Simulation summary

formula & space group & theory & lattice parameter a [angstrom] & b-axis length [angstrom] & c-axis length [angstrom] & conventional unit-cell parameter β [deg] \\
\hline
Ga4In4SSe7 & Pm & PBE+D3(BJ) & 6.700 & 3.873 & 16.35 & 90.00 \\